Calculated properties

## Si(100)-(2×1), with one H on each dimer atom, V atom (in C6H18N3V; bonded to 3 N, and to Si of the surface) of the adsorbed product of the step Si-H* + V(NMe2)4 → Si-V(NMe2)3* + HNMe2, coverage 0.85 per nm²
r2SCAN+rVV10 results
remark: the product may have lower forms
length of the shortest vanadium–nitrogen bond: 1.83 Å
largest bonded V–N distance: 1.85 Å
length of the V-Si bond to the substrate: 2.55 Å
height h above the top non-H atom of the adsorbate-free slab: 2.6 Å